Computed values

1. CaTi₄P₆O₂₄ (space group R3̄, rhombohedral): r2SCAN meta-GGA E_f -2.8 eV atom⁻¹
2. PaH₂Cl₂ (space group R3̄m, rhombohedral): r2SCAN+rVV10 E_f -1.4 eV atom⁻¹
3. Ge0.486Sr0.514Te (space group Fm-3m), random alloy: r2SCAN+rVV10 E_f -1.0 eV atom⁻¹
4. NbₓCr₁₋ₓB₂ (x = 0.75) (space group P6/mmm, hexagonal), random substitutional alloy: r2SCAN meta-GGA E_f -0.6 eV atom⁻¹